Simulation summary

Formula  Method  Remark  Result
LuRh2 (100) [Fd-3m]/LiCl (100) [Fm-3m] stack  r2SCAN+rVV10 with HSE06 band edges  this method failed a lab check: a barrier's change between two metals on one substrate  n-SBH 2.88 eV; p-SBH 5.01 eV
Nb5Si3 (100) [I4/mcm]/LiCl (100) [Fm-3m] interface  r2SCAN+rVV10  -  shortest interatomic distance across the interface 2.52 angstrom; interface dipole potential step ΔV 0.902 eV